Calculated properties

orthorhombic LaCrO3 was studied in r²SCAN, where its hole mass in the heaviest direction equals 6.35 mₑ, its holes' distance to the next band at their edge equals 0.00 eV, its electrons' least distance to the next band, among the states near their edge equals 0.00 eV, its holes' least distance to the next band, among the states near their edge equals 0.00 eV, its distance from the electrons' edge to the other spin's equals 0.00 eV and its distance from the holes' edge to the other spin's equals 0.00 eV. Within r²SCAN+rVV10, Na3PbSb3Te7 (R3, no. 146) is found to have a hole mass in the heaviest direction of 0.69 mₑ, a holes' distance to the next band at their edge of 0.46 eV, an electrons' least distance to the next band, among the states near their edge of 0.08 eV, a holes' least distance to the next band, among the states near their edge of 0.14 eV and a complexity factor of the electrons of 19.8. Within r²SCAN, LiOH (P4/nmm, no. 129) is found to have a hole mass in the heaviest direction of 4.18 mₑ, a holes' distance to the next band at their edge of 0.00 eV, an electrons' least distance to the next band, among the states near their edge of 2.36 eV and a holes' least distance to the next band, among the states near their edge of 0.00 eV. Within r²SCAN, In2Se2S (R3m, no. 160) is found to have a hole mass in the heaviest direction of 7.47 mₑ, a density-of-states mass of the holes of 5.03 mₑ, a holes' distance to the next band at their edge of 0.28 eV and a holes' least distance to the next band, among the states near their edge of 0.00 eV. Within r²SCAN+rVV10, Mg3(BO3)2 (R-3c, no. 167) is found to have a hole mass in the heaviest direction of 21.02 mₑ, a holes' distance to the next band at their edge of 0.95 eV, an electrons' least distance to the next band, among the states near their edge of 1.85 eV, a holes' least distance to the next band, among the states near their edge of 0.22 eV, a distance from the electrons' edge to the other spin's of 0.00 eV and a distance from the holes' edge to the other spin's of 0.00 eV. Within r²SCAN, K3VO4 (Pmn21, no. 31) (remark: or more) is found to have a hole mass in the heaviest direction of 50 mₑ. Within r²SCAN+rVV10, Rb2HfI6 (P4/mnc, no. 128) is found to have a hole mass in the heaviest direction of 1.69 mₑ, a holes' distance to the next band at their edge of 0.00 eV, an electrons' least distance to the next band, among the states near their edge of 0.00 eV, a holes' least distance to the next band, among the states near their edge of 0.00 eV, a distance from the electrons' edge to the other spin's of 0.00 eV and a distance from the holes' edge to the other spin's of 0.00 eV. Within r²SCAN, CaSnN2 (Pna21, no. 33) is found to have a hole mass in the heaviest direction of 9.16 mₑ, a holes' distance to the next band at their edge of 0.20 eV, an electrons' least distance to the next band, among the states near their edge of 2.28 eV and a holes' least distance to the next band, among the states near their edge of 0.07 eV. InTeI (P3m1, no. 156) was studied in r²SCAN+rVV10, where its hole mass in the heaviest direction equals 2.19 mₑ, its holes' distance to the next band at their edge equals 0.00 eV, its electrons' least distance to the next band, among the states near their edge equals 2.94 eV and its holes' least distance to the next band, among the states near their edge equals 0.00 eV. Ba2Ag2Te3 (R-3m, no. 166) was studied in r²SCAN+rVV10, where its hole mass in the heaviest direction equals 0.82 mₑ, its holes' distance to the next band at their edge equals 0.00 eV, its electrons' least distance to the next band, among the states near their edge equals 0.70 eV, its holes' least distance to the next band, among the states near their edge equals 0.00 eV, its distance from the electrons' edge to the other spin's equals 0.00 eV and its distance from the holes' edge to the other spin's equals 0.00 eV. Within r²SCAN, BaPb2(AsO4)2 (R-3m, no. 166) is found to have a hole mass in the heaviest direction of 2.96 mₑ, a holes' distance to the next band at their edge of 0.17 eV, an electrons' least distance to the next band, among the states near their edge of 0.86 eV and a holes' least distance to the next band, among the states near their edge of 0.00 eV. Within r²SCAN+rVV10, SrMn2Sb2 (P-3m1) is found to have a hole mass in the heaviest direction of 1.36 mₑ, a holes' distance to the next band at their edge of 0.00 eV, an electrons' least distance to the next band, among the states near their edge of 0.77 eV and a holes' least distance to the next band, among the states near their edge of 0.00 eV. chalcopyrite CuBSe2 (I-42d) was studied in r²SCAN+rVV10, where its hole mass in the heaviest direction equals 0.65 mₑ, its holes' distance to the next band at their edge equals 0.29 eV, its electrons' least distance to the next band, among the states near their edge equals 0.70 eV, its holes' least distance to the next band, among the states near their edge equals 0.23 eV, its distance from the electrons' edge to the other spin's equals 0.00 eV and its distance from the holes' edge to the other spin's equals 0.00 eV. NbMo2ReTe8 (Pmm2, no. 25) was studied in r²SCAN, where its hole mass in the heaviest direction equals 4.49 mₑ, its holes' distance to the next band at their edge equals 0.45 eV, its electrons' least distance to the next band, among the states near their edge equals 0.22 eV, its holes' least distance to the next band, among the states near their edge equals 0.05 eV and its mean electron mass within the layers in r2SCAN equals 1.48 mₑ. Within r²SCAN, RaZn2P2 (P-3m1, no. 164) is found to have a hole mass in the heaviest direction of 0.84 mₑ, a holes' distance to the next band at their edge of 0.00 eV, an electrons' least distance to the next band, among the states near their edge of 0.51 eV, a holes' least distance to the next band, among the states near their edge of 0.00 eV, a distance from the electrons' edge to the other spin's of 0.00 eV and a distance from the holes' edge to the other spin's of 0.00 eV. MgZnSi2O6 (C2/c, no. 15) was studied in r²SCAN, where its hole mass in the heaviest direction equals 11.75 mₑ, its holes' distance to the next band at their edge equals 0.13 eV, its electrons' least distance to the next band, among the states near their edge equals 2.36 eV, its holes' least distance to the next band, among the states near their edge equals 0.00 eV, its distance from the electrons' edge to the other spin's equals 0.00 eV and its distance from the holes' edge to the other spin's equals 0.00 eV. Co2Ge3Te3 (R-3) was studied in r²SCAN+rVV10, where its hole mass in the heaviest direction equals 0.19 mₑ, its holes' distance to the next band at their edge equals 0.81 eV, its electrons' least distance to the next band, among the states near their edge equals 0.00 eV, its holes' least distance to the next band, among the states near their edge equals 0.69 eV and its complexity factor of the electrons equals 2.2. Within r²SCAN, Sb2(AsO4)(PO4) (P-1, no. 2) is found to have a hole mass in the heaviest direction of 3.88 mₑ, a holes' distance to the next band at their edge of 0.02 eV, an electrons' least distance to the next band, among the states near their edge of 0.06 eV, a holes' least distance to the next band, among the states near their edge of 0.00 eV, a distance from the electrons' edge to the other spin's of 0.00 eV and a distance from the holes' edge to the other spin's of 0.00 eV. Within r²SCAN+rVV10, LaMgAsI2 (P3m1, no. 156) is found to have a hole mass in the heaviest direction of 2.46 mₑ, a holes' distance to the next band at their edge of 0.23 eV, an electrons' least distance to the next band, among the states near their edge of 0.99 eV, a holes' least distance to the next band, among the states near their edge of 0.10 eV, a distance from the electrons' edge to the other spin's of 0.00 eV and a distance from the holes' edge to the other spin's of 0.00 eV. Within r²SCAN+rVV10, Li10AuN3 (P-6m2, no. 187) is found to have a hole mass in the heaviest direction of 2.88 mₑ, a holes' distance to the next band at their edge of 0.35 eV, an electrons' least distance to the next band, among the states near their edge of 1.18 eV, a holes' least distance to the next band, among the states near their edge of 0.16 eV, a mean mass of the heavier carrier of 1.55 mₑ and a contrast between the electrons' and the holes' directions of 16.6. Na2Ge2AsP (R3m, no. 160) was studied in GGA-PBE, where its hole mass in the heaviest direction equals 2.58 mₑ, its density-of-states mass of the holes equals 3.31 mₑ, its holes' distance to the next band at their edge equals 1.06 eV, its holes' least distance to the next band, among the states near their edge equals 0.02 eV and its complexity factor of the holes equals 21.9. CaTiN2 (P63/mmc, no. 194) was studied in r²SCAN+rVV10, where its hole mass in the heaviest direction equals 1.90 mₑ, its holes' distance to the next band at their edge equals 0.01 eV, its electrons' least distance to the next band, among the states near their edge equals 1.09 eV, its holes' least distance to the next band, among the states near their edge equals 0.00 eV and its limited density-of-states mass of the electrons equals 0.96 mₑ. Within r²SCAN, Li5ReO6 (C2/m, no. 12) is found to have a hole mass in the heaviest direction of 3.99 mₑ, a holes' distance to the next band at their edge of 0.19 eV, an electrons' least distance to the next band, among the states near their edge of 0.25 eV, a holes' least distance to the next band, among the states near their edge of 0.02 eV, a distance from the electrons' edge to the other spin's of 0.00 eV and a distance from the holes' edge to the other spin's of 0.00 eV. Sr2SnO4 (Cmce, no. 64) was studied in r²SCAN, where its hole mass in the heaviest direction equals 8.24 mₑ, its holes' distance to the next band at their edge equals 0.21 eV, its electrons' least distance to the next band, among the states near their edge equals 2.08 eV, its holes' least distance to the next band, among the states near their edge equals 0.00 eV, its distance from the electrons' edge to the other spin's equals 0.00 eV and its distance from the holes' edge to the other spin's equals 0.00 eV.